Task: estimate the r2SCAN+SOC result for CaLaIn<sub>4</sub> in F-43m.
Answer: formation energy per atom -0.5 eV per atom

Task: estimate the r2SCAN+rVV10 result for Li<sub>4</sub>CoN<sub>2</sub> in Immm.
Answer: atomic volume 12 Å³ per atom

Task: estimate the DFT (PBEsol) result for CdZn<sub>5</sub>Se<sub>4</sub>Te<sub>2</sub> in P31m.
Answer: calculated lowest direct band-gap energy E<sub>dir</sub> 0.879 eV

Q: What does r2SCAN+D4 give for InSH in Pm (uniaxial [001] strain of +1%)?
A: The m<sub>h</sub>* (harmonic average over directions) is 2.570 m_e.

Task: estimate the SOGGA result for K<sub>4</sub>InBrCl<sub>4</sub> in Cm (+1.2% (001) biaxial strain) (remark: doubtful).
Answer: CBM effective mass 0.65 m_e

Task: estimate the DFT (r2SCAN) result for In<sub>8</sub>Sn<sub>3</sub> in C2/m (remark: doubtful: the k-mesh, or the interpolation on it, may be too coarse).
Answer: N(E) within ~0.4 eV of E<sub>F</sub> 0.413 states/eV per atom

Task: estimate the DFT (PBEsol) result for ordered Ga<sub>0.4</sub>Al<sub>0.6</sub>P in R3m.
Answer: m<sub>h</sub>* (harmonic average over directions) 0.278 m_e

Q: What does hybrid DFT (HSE06) give for SrIr2SiGe in I4mm?
A: The bulk elastic modulus is 116 GPa.